Q: What does r2SCAN+rVV10 give for a loss peak (mostly the O-H stretch of OH bonded to Si) in the infrared difference spectrum (after less before, reacting groups only, field normal to the surface, 20 cm-1 line width) of the step O-H* + SiMe3(NMe2) → O-SiMe3* + HNMe2 on α-cristobalite SiO2(101) surface with 2.4 trimethylsiloxy and 2.4 OH groups per nm² (cell area 1.6 nm²) (remark: such values missed their lab check in r2SCAN+rVV10; one of several forms of this termination; the product may have lower forms)?
A: The harmonic frequency is 3801 cm^-1.